Simulation summary

## Y3NpH8 (Pm-3m)
MACE-MPA-0 (machine-learned potential) results
remark: not the ground state
atomic volume: 12.0 Å^3/atom

## TaSi2C3 (P3m1)
r²SCAN results
atomic volume: 11.0 Å^3/atom

## Sc2IrPt3 (R-3m)
LDA results
atomic volume: 16.5 Å^3/atom

## Mg2InCuAl3Ge2 (Amm2)
r2SCAN+SOC results
atomic volume: 17.9 Å^3/atom

## CrIr (P4/mmm)
r²SCAN results
atomic volume: 12.9 Å^3/atom

## Mg2Ag3In (P-3m1)
PET-OMAD-S (machine-learned potential) results
atomic volume: 18.1 Å^3/atom

## Mg2Cd3S2Te3 (I-4m2)
SevenNet-0 (machine-learned potential) results
atomic volume: 31.2 Å^3/atom

## Li2SiS3 (Imm2)
GGA-PBEsol results
atomic volume: 19.2 Å^3/atom

## Cd2Hg2STe3 (R3m)
Stillinger-Weber (force field) results
atomic volume: 31.4 Å^3/atom

## In2SeS (P1)
SevenNet-0+D3(BJ) (machine-learned potential) results
remark: doubtful: it relaxed to a cell whose proportions differ from the given one's by over 8%
atomic volume: 24.7 Å^3/atom

## Ga3AlAs3Sb (R3m)
HSE06 results
atomic volume: 24.2 Å^3/atom

## Hf6InGaN (P3m1)
PET-OMAD-S (machine-learned potential) results
atomic volume: 18.4 Å^3/atom

## Y5AsSb4 (I4/mmm)
r2SCAN+rVV10 results
atomic volume: 28.6 Å^3/atom

## Zr6BiSb2O6 (Fmmm)
r²SCAN results
atomic volume: 16.0 Å^3/atom

## KRb3Na2Ir2Br12 (Cm)
PET-MAD-S 1.6 (machine-learned potential) results
atomic volume: 32.9 Å^3/atom

## Bi2Sb4S4Te5 (Cm)
r2SCAN+rVV10 results
atomic volume: 30.0 Å^3/atom